compound  space group  case  method  paramagnetic DMFT band gap [eV]  DMFT long-time local moment along one axis in the paramagnetic state, maximum over sites [Bohr magnetons]  largest equal-time local moment ⟨m_z²⟩^(1/2) from dynamical mean-field theory (DMFT) [Bohr magnetons]
antiperovskite Mn3IrN  Pm-3m  double counting: fixed, kelvin: 600  PBEsol+DMFT at 600 K with a fixed double counting, paramagnetic  0.0  3.2  3.48